Computed values

* P solute atom in the Σ9 (221)/[1-10] symmetric tilt GB of face-centred cubic Cu, substituting on the most open Cu site, one solute atom per 0.77 nm²: r2SCAN (remark: this method missed its lab check) E_seg vs. substitutional solute in bulk Cu (E_seg < 0: segregation favored) -0.35 eV
* SiMe3Cl adsorbed on a free monolayer of WSe2, coverage 0.66 per nm², intact: r2SCAN+rVV10 net Bader charge of the adsorbate -0.01 e, adsorption-induced vacuum level shift -0.27 eV
* In-Ga-Zn oxide (amorphous, 1:4:1 metal atomic ratio), Ga atom (neighbours O at 1.79, 1.83 and 1.89 Å; H at 1.65 Å; nearest metal Ga at 3.17 Å; 1.65 Å from the defect) at an O vacancy holding one H (charge 0; as H on metal; the missing O was bonded to 2 Ga and 1 Zn; nearest metals Ga at 1.7 Å, Ga at 2.0 Å, Zn at 2.2 Å, Ga at 3.3 Å and Ga at 3.3 Å): HSE06 on r2SCAN geometries (remark: not checked against measurements; a learned potential made the glass; it may ionize in a larger cell; this method's Ga and In couplings were 30 to 70% too small in two measured radicals; the isotropic part lacks core polarization; this form is never the stable one in HSE06) A_iso(⁶⁹Ga) 720 MHz, smallest-magnitude principal component of the ⁶⁹Ga HFC tensor 683 MHz, intermediate-magnitude ⁶⁹Ga A-tensor principal component 685 MHz, largest-magnitude ⁶⁹Ga A-tensor principal component 792 MHz
* dried a-SiO2 with strained, exposed Si sites and 1.4 free OH/nm², reaction O-H* + AsH3 → O-AsH2* + H2, 1.45 nm² cell: r2SCAN+rVV10 (remark: one patch of a glass that a learned potential made; the slab has a lower form) H-H separation at the saddle point (bond formed in the reaction) 0.86 Å, As–O separation at the saddle point for the bond that forms 2.34 Å, d_TS(O–H) of the bond cleaved in the reaction 1.45 Å, d_TS(As–H) of the bond cleaved in the reaction 1.99 Å, lower bound on the saddle-point imaginary frequency 1046 cm-1
* amorphous InGaZnO4 (cooled at 3 K/ps), O atom (bonded to 1 In, 1 Ga and 2 Zn; 2.75 Å from the defect) at interstitial H (charge +1; as a hydroxyl; nearest metals Ga at 2.3 Å, Ga at 2.7 Å, In at 2.8 Å, Zn at 2.9 Å and In at 3.0 Å): r2SCAN (remark: such values missed their lab check; a learned potential made the glass; includes a lasting rearrangement of the glass) oxygen-17 quadrupolar coupling C_Q 3.62 MHz, asymmetry parameter η of the electric field gradient tensor 0.56
* interstitial C at the asymmetric 22° grain boundary (10 -9 -1 7)/(5 -11 6 7) in hcp Ru, site ranked 53 of 101 from the most stable by a learned potential, 0.84 solute atoms per nm²: r2SCAN + Landauer transport (remark: this method missed its lab check on pure metals' clean boundaries) additional specific resistance due to the solute 0.041 fΩ m², specific resistance 0.703 fΩ m², mean electron reflection probability for incidence from the (10 -9 -1 7) grain 52.2 %, mean electron reflection probability for incidence from the (5 -11 6 7) grain 53.3 %, G/A (Landauer) 0.7505 ×10¹⁵ S/m²
* ion-pair production in the gas phase (e + VOF3 → VOF2⁺ + F⁻ + e): CCSD(T)//ωB97X-D3(BJ) (remark: not checked against measurements; some of this molecule's thresholds have a large triples correction) thermochemical threshold at 0 K 11.96 eV
* rutile SnO2 (P42/mnm), vacancy of O, in its lowest form at each charge: HSE06 (remark: not checked against measurements) donor level (+/0) above E_v 2.47 eV, dε(+1/0)/dP, referenced to the VBM -5 meV/GPa, pressure coefficient of E_C − ε(+1/0) 60 meV/GPa
* bare W(110), reacted Sn(NMe2)4 (split into C4H12N2Sn (on W) and 2 × C2H6N (on W)), coverage 0.88 per nm²: r2SCAN on r2SCAN+rVV10 geometries (remark: other products may be lower) work function of the adsorbate-covered surface 3.32 eV
* *Al(CH3CH(CH2)CH3)2 + *CoCl2 → *Al(CH3CH(CH2)CH3)2Cl + *CoCl step over the Al–Co-terminated CoAl (110) facet: RPBE//rev-vdW-DF2 (remark: this method puts whole depositions too far uphill; the program warned about an electronic state) reaction energy for separately adsorbed reactants and products -0.66 eV
* AlN in the flat-layer P6_3/mmc-type hexagonal structure (planarity imposed), cation sites 18.8% occupied by Si and 6.25% vacant for charge neutrality, stress-free, one quasi-random Al36Si9N48 cell: HSE06 on r2SCAN+rVV10 geometries (remark: not checked against measurements) VBM relative to wurtzite, aligned at the anions 0.40 eV, ΔCBM vs. wurtzite, anion alignment 0.06 eV
* clean W(110) vs. AlN(0001) with 75% of the top-layer Al atoms capped by NH2 and the other 25% by NH3, initial uptake of tetrakis(dimethylamido)hafnium after the inhibitor butanal (100 Pa; a full layer wherever it stays), precursor at 10 Pa: transition-state theory on r2SCAN+rVV10 (no better than guessing on published processes) (remark: this method missed its lab check on sticking probabilities; first steps on ideal surfaces, not a film's selectivity; this approach missed its lab check on selectivity; uptake on AlN is rough; uptake on W(110) may be too high) orders of magnitude by which uptake on W(110) is faster than on AlN at 150 °C -9.6, orders of magnitude by which uptake on W(110) is faster than on AlN at 250 °C -8.2, orders of magnitude by which uptake on W(110) is faster than on AlN at 350 °C -7.3
* wurtzite GaN with Gd on 16.7% of the cation sites, (0001) film at +2% biaxial strain, one quasi-random Ga40Gd8N48 cell: r2SCAN+rVV10 (remark: not checked against measurements) longitudinal sound velocity v_33^D 6.65 km s⁻¹
* the reaction Al(CH3CH(CH3)O)(N(CH3)2)* → Al(CH3CH(CH3)O)* + N(CH3)2* on Al-terminated γ-TiAl(110): rev-vdW-DF2 stretched Al-N bond length in the TS geometry (bond breaking) 3.28 Å, rigid-slab imaginary frequency at the first-order saddle point, given as a positive number 83 cm-1, total net Bader charge of the adsorbed species in the TS geometry -0.97 e, ZPE(TS) − ZPE(reactant state) -0.05 eV
* S segregated at the Σ5 (210)[001] symmetric tilt grain boundary in fcc Ag, one solute atom per 0.75 nm²: RPBE (remark: only its sign in r2SCAN was checked against measurements) Rice-Wang ΔW_sep per solute, no solute migration to a better surface site after cleavage (< 0 embrittling) -0.52 eV
* Al-doped, O-deficient Pca2_1 HfO2 with Al on 6.25% of cation sites and O vacancies on 1.56% (charge-compensating) plus 3.12% (uncompensated) of the O sites, stress-free, one quasi-random Hf30Al2O61 cell: PBEsol (remark: not checked against measurements) Hill-averaged bulk modulus 211 GPa, Hill shear modulus, G_H 98 GPa